L12 Ni3Pt [Pm-3m], (111) surface, 8.4 Å film / PET-OMat-S (machine-learned potential) / γ_surf: 1.8 J m-2
beta-Mn-type Al2Mo3C, neutral V(Al) defect, 24-atom cell, chemical potentials of the pure elements / GGA-PBEsol / E_f: 1.0 eV